| compound | symmetry | case | theory | remark | result |
|---|---|---|---|---|---|
| CdAlBiTe | R3m | - | r2SCAN+rVV10 | - | density of states at the Fermi level with spin-orbit coupling 0.001 per eV per atom |
| orthorhombic BaSrGeO4 | P212121 | - | r²SCAN | without LO-TO splitting | highest phonon wavenumber at q = 0 (without LO–TO splitting) 781 1/cm |
| orthorhombic sodium tellurate(VI) (Na2TeO4) | Pbcn | electrons in the conduction band | r2SCAN + SOC | - | Seebeck coefficient (1e+18 cm⁻³ doping, 600 K) -506 μV K⁻¹; Seebeck coefficient (1e+19 cm⁻³ doping, 600 K) -311 μV K⁻¹; Seebeck coefficient (1e+20 cm⁻³ doping, 600 K) -136 μV K⁻¹ |
| orthorhombic BeSnAsP | I212121 | p-type conduction | HSE06 + SOC | - | maximum PF/τ at room temperature with a Seebeck coefficient of at least 100 μV/K in magnitude 5.7 ×10¹⁰ W/(m K² s); maximum PF/τ at 600 K with a Seebeck coefficient of at least 100 μV/K in magnitude 27 ×10¹⁰ W/(m K² s) |
| hexagonal Cs5CdNi4F15 | P63/mmc | - | r2SCAN+U | - | vibrational contribution to the free energy at 50 K 39 meV/atom; vibrational contribution to the free energy at 100 K 35 meV/atom; vibrational contribution to the free energy at 200 K 17 meV/atom; vibrational contribution to the free energy at 298 K -10 meV/atom; vibrational contribution to the free energy at 600 K -135 meV/atom; vibrational contribution to the free energy at 1000 K -360 meV/atom |
| CsCl-type FeCo | - | - | GGA-PBEsol | - | λep (minority spin) 0.66; electron–phonon transport coupling constant λtr for minority-spin carriers 0.67 |
| triclinic Cu2Mg(PO4)2 | P1 | T/K = 600 | r²SCAN | - | lattice thermal conductivity 3.0 W/m-K; isotopically pure κph 3.0 W/m-K; κL at 100 nm grain size 2.4 W/m-K; lattice thermal diffusivity 0.91 mm²/s; constant-volume heat capacity 3.30 MJ/(m³ K); Cv-weighted anharmonic phonon linewidth as % of frequency 3.9 |
| fluorite-type CoSi2 | Fm-3m | - | r²SCAN | - | phonon frequency ω of the mode with the highest Raman intensity 345 1/cm |
| cubic hafnium oxysulfide (HfOS) | P213 | - | r²SCAN | - | static dielectric constant κ 15.4 |
| rhombohedral sodium hexachlorohafnate (Na2HfCl6) | R-3 | - | r2SCAN+rVV10 | - | Na root mean square displacement (1D RMSD) at 0 K 0.079 angstrom; Hf root mean square displacement (1D RMSD) at 0 K 0.039 angstrom; Cl root mean square displacement (1D RMSD) at 0 K 0.063 angstrom |
| hexagonal Ba3V2S7 | P63 | - | r2SCAN+rVV10 | - | vibrational contribution to the free energy at 50 K 35 meV/atom; vibrational contribution to the free energy at 100 K 31 meV/atom; vibrational contribution to the free energy at 200 K 11 meV/atom; vibrational contribution to the free energy at 298 K -18 meV/atom; vibrational contribution to the free energy at 600 K -151 meV/atom; vibrational contribution to the free energy at 1000 K -386 meV/atom |
| trigonal AgZnFeF6 | P-31c | T/K = 300 | r2SCAN+U | - | κ_lat (a axis) 1.9 W/m-K; LTC along the b-axis 1.9 W/m-K; lattice thermal conductivity along [001] 0.98 W/m-K |
| tetragonal Ti2Ni2GaSb | I-42d | - | r²SCAN | - | Ti-projected mean phonon frequency 234 1/cm; Ni-projected mean phonon frequency 216 1/cm; Ga-projected mean phonon frequency 176 1/cm; Sb-projected mean phonon frequency 161 1/cm |
| gamma-lithium tetrathiophosphate | - | electrons in the conduction band | HSE06 + SOC | - | Seebeck coefficient (1e+18 cm⁻³ doping, 300 K) -587 μV K⁻¹; Seebeck coefficient (1e+19 cm⁻³ doping, 300 K) -391 μV K⁻¹; Seebeck coefficient (1e+20 cm⁻³ doping, 300 K) -208 μV K⁻¹; Seebeck coefficient (1e+21 cm⁻³ doping, 300 K) -63 μV K⁻¹ |
| cubic Ge(SeO3)2 | Pa-3 | - | r²SCAN | - | mean linear thermal expansivity at 1000 K 10.7 ×10⁻⁶ K⁻¹; mean linear thermal expansivity at 1300 K 10.9 ×10⁻⁶ K⁻¹ |
| hexagonal KTl | P63/mmc | electrons in the conduction band | HSE06 + SOC | - | maximum power factor divided by relaxation time at room temperature 18 ×10¹⁰ W/(m K² s); maximum power factor divided by relaxation time at 600 K 48 ×10¹⁰ W/(m K² s); maximum power factor divided by relaxation time at 900 K 80 ×10¹⁰ W/(m K² s) |